With rev-vdW-DF2, we obtain for solid Sr(C11H14F6NO3)2 (C11H14F6NO3 has SMILES CCOCCOCCN=C(C=C([O-])C(F)(F)F)C(F)(F)F) (molecular crystal, space group P21, 4 formula units per primitive cell, hypothetical packing copied from the Ba analogue) a mean Sr–O bond distance of 2.628 Å, a mean Sr–N bond distance of 2.849 Å, a nearest F–H distance between neighboring molecules of 2.24 Å, a nearest C–H distance between neighboring molecules of 2.55 Å, a shortest nonbonded H...H distance between molecules of 2.12 Å and a nearest Sr–C distance between neighboring molecules of 4.01 Å.